Calculations on an O atom (neighbours Ga at 1.88 Å (which has 4 O), Ga at 1.93 Å (4 O), In at 2.31 Å (6 O); 2.22 Å from the defect) at an O vacancy (charge +2; the missing O was bonded to 1 Ga and 2 Zn; nearest metals Ga at 2.2 Å, Zn at 2.4 Å, Zn at 2.6 Å, Ga at 3.2 Å and Ga at 3.5 Å) in amorphous In-Ga-Zn-O (In:Ga:Zn = 1:4:1) (spectral broadening 1 eV, measured ZnO peak used as the energy calibration standard) with r2SCAN with half a core hole (remark: not checked against measurements; a learned potential made the glass; includes a lasting rearrangement of the glass) yield an O K-edge XAS peak cross-section (1st of 3 peaks) of 0.97 Mb, a X-ray absorption cross-section σ at the 2nd of 3 O K-edge peaks of 0.92 Mb and an O K-edge XANES peak cross-section (peak 3 of 3) of 0.90 Mb.

Calculations on zinc blende GaN with Mg on 4.17% of the cation sites and Ta on 2.08% of the cation sites (stress-free, one quasi-random Ga45Mg2TaN48 cell) with DFT (PBEsol) (remark: not checked against measurements) yield an a lattice parameter of 4.514 Å.

With r2SCAN+rVV10, we obtain for the reaction O-AlMe2* + H2O → O-AlMe(OH)* + CH4 (co-reactant's ligand exchange; following O-H* + AlMe3 → O-AlMe2* + CH4; the grafted Al is bonded to two O and one OH of the surface) on hydroxylated monoclinic HfO2(001), with 7.6 bridging OH per nm² (1.06 nm² cell) a net change over the step in the simulation cell's out-of-plane dipole (positive outwards, initial surface to final surface, any gas-phase product removed) of 0.00 e Å.

Calculations on As on Si's site next to interstitial C in 4H-SiC (P63mc) (4H polytype, charge -1, C1 symmetry, atom: the defect's C, with 1 C, 1 As and 2 Si as neighbours) with r2SCAN meta-GGA yield a largest wavenumber from the one-atom partial Hessian (rest of the lattice frozen) of 1142 cm^-1, a middle principal Einstein frequency of the atom with the rest of the lattice held fixed of 828 cm^-1 and a lowest principal Einstein frequency of the atom with the rest of the lattice held fixed of 343 cm^-1.

With r2SCAN ΔSCF on r2SCAN+rVV10 geometries, we obtain for a surface O atom (bonded to H and 2 Zn, and to Pt of the adsorbate; donating an H bond to O; 0.1 Å below the adsorbate-free surface's top heavy atom) beside intact adsorbed Pt(MeCp)Me3 on OH-terminated amorphous InGaZnO4 (6.9 OH nm⁻²) (areal coverage of 0.86 per square nanometer) (remark: its lab check passed, but had no case like this; one small patch, and a learned potential made the glass; the surface is metastable, as it has a lower form; partly dissociated, with a bond stretched by over 18%; a bond of the surface opens) an EB(O 1s) (adsorbate-free surface E_vac = 0, calibrated to one experimental line) of 536.27 eV, an O 1s BE shift from the substrate signal of 1.73 eV, an initial-state term of ΔEB(O 1s) relative to the substrate line of 1.00 eV and a core-hole screening contribution to the O 1s BE shift relative to the substrate signal of 0.73 eV.

With r2SCAN+rVV10, we obtain for polar orthorhombic (Pca21) HfO2 with La on 6.25% of the cation sites, compensating vacancies on 1.56% of the O sites and uncompensated vacancies on 3.12% of the O sites (stress-free, one quasi-random Hf30La2O61 cell, uniform polarization reversal through the tetragonal structure) (remark: an electronic state is unsure; the tetragonal structure is distorted) a cell volume per cation at the saddle point of 33.86 Å³ and a theoretical band-gap energy (at the transition state) of 1.12 eV.

Calculations on an O atom (of a hydroxyl; neighbours Ga at 1.86 Å (which has 4 O), In at 2.19 Å (6 O); H at 0.995 Å; 1.0 Å from the defect) at interstitial H (charge +1; as a hydroxyl; nearest metals Ga at 2.5 Å, In at 2.7 Å, Zn at 2.8 Å, Ga at 3.1 Å and In at 3.1 Å) in amorphous In-Ga-Zn-O (In:Ga:Zn = 3:2:1) with HSE06 on r2SCAN geometries (remark: such values missed their lab check; a learned potential made the glass; includes a lasting rearrangement of the glass; the sign means little, as η is near 1) yield a ¹⁷O quadrupole coupling constant (C_Q) of 6.05 MHz and a η (EFG) of 0.80.

With HSE06 hybrid DFT, we obtain for Sr on Zr's site in monoclinic ZrO2 (P21/c) (charge -1, spin 1/2, about C1 symmetry, nucleus: Zr with 7 O at 1.98 to 2.34 Å, 2.11 Å from the atom with the most spin) (remark: this charge is never the stable one; the isotropic part is numerically unsure by about 3 MHz; the isotropic part lacks core polarization) an isotropic ⁹¹Zr HFCC of 13.8 MHz.

With ωB97X-D3(BJ), we obtain for the product complex of the gas-phase silylation Co(Me-amd)2 + Si2H6 → Co(Me-amd)(SiH3) + SiH3N(C(CH3)(NCH3))(CH3) (quartet; Me-amd: N,N'-dimethylacetamidinate) a silicon–nitrogen distance for the bond that the reaction forms of 1.76 Å and a Mayer bond order of the Si–N bond formed in the reaction of 1.02.

Calculations on the gas-phase dissociative electron attachment e⁻ + Hf(NMe2)3(SMe) → Hf(NMe2)2(SMe) + NMe2⁻ with ωB97M-V//ωB97X-D3(BJ) (remark: not checked against measurements) yield a thermodynamic threshold energy at 0 K of 3.77 eV.

With harmonic transition-state theory on optB88-vdW//rev-vdW-DF2, we obtain for the reaction Al(CH3)2I* → Al(CH3)2* + I* on Al/Cu-terminated η2-CuAl(001) (axes b < c < a) (remark: the same calculation in rev-vdW-DF2 missed its lab check on barriers) a log10 of the rate constant of the forward reaction in s⁻¹ at 200 °C of 8.8, a log10 of the rate constant of the forward reaction in s⁻¹ at 300 °C of 9.5, a log10 of the rate constant of the forward reaction in s⁻¹ at 400 °C of 10.0, a log10 of the backward rate constant in site⁻¹ s⁻¹ at 300 °C and unit coverages of 9.5 and a log10 of the fraction of gas-phase collisions with the surface that lead to reaction at 300 °C of 0.0.

Calculations on Si-O bond breaking by OH⁻ in the water-solvated Si(CH3)(OH)2-OSiH3 cluster model of a low-permittivity organosilicate (2 extra explicit H2O, [etchant] = 1 M, associative pathway) with r2SCAN-D4/SMD//B3LYP-D4 (remark: this method missed its lab check; the change with temperature is unreliable) yield a log10 of the pseudo-first-order Eyring rate constant per bond in s⁻¹ at 80 °C and 1 mol/L etchant of 4.7.

With PBEsol on HSE06 geometries, we obtain for Ga on Al's site next to Zn on Al's site in wurtzite AlN (P63mc) (charge 0, spin 1/2, about Cs symmetry, nucleus: Zn with 4 N at 1.96 to 2.21 Å, part of the defect, 2.21 Å from the atom with the most spin) a CQ(⁶⁷Zn) of 47.4 MHz and a spin density integrated over the atom's Voronoi cell of 0.060 electrons.

With HSE06 hybrid DFT, we obtain for a Si dangling bond (backed by two N and one O) near the interface of Si2N2O on Si(001) (3.4 Å into the amorphous Si2N2O from interface 2, total charge 0, reaction: Si• + H2 → Si-H + H) (remark: one path at one site in one model; an end point may not be fully relaxed; not checked against measurements) a reaction energy ΔEr with non-interacting reactants and non-interacting products of 0.84 eV.

Calculations on the F_{O}-N_{O} complex in HfZrO4 (Pc, #7) (polar orthorhombic phase, Hf and Zr in alternate (001) planes, charge +1, spin 1/2, on the O site with 1 Hf and 2 Zr at a mean 2.11 Å and the O site with 2 Hf and 1 Zr at a mean 2.11 Å, about C1 symmetry, nucleus: O with 2 Hf at 2.14 to 2.23 Å and 2 Zr at 2.14 to 2.26 Å, 2.79 Å from the atom with the most spin) with PBEsol on HSE06 geometries (remark: this charge is never the stable one) yield a ¹⁷O isotropic hyperfine coupling constant of -8.51 MHz, an A_dip(¹⁷O) (A∥ = A_iso + 2A_dip) of -4.72 MHz, an electric quadrupole interaction constant eQV_zz/h of O-17 of -1.56 MHz and a spin density integrated over the atom's Voronoi cell of 0.030 electrons.

With TASK, we obtain for a Ga dangling bond with three N back-bonds where Mg replaces the Ga, near the Si3N4/GaN interface on the polar faces (interface 1 (Si3N4 on Ga-polar GaN(0001)), 0.6 Å into the GaN) (remark: one site in one model; shallow levels aren't counted; the defect moves or rebonds away from this site) an energetically favoured charge state with EF at the top of the GaN valence band of 0.00 e and a stable charge state at the CBM of GaN of -2 e.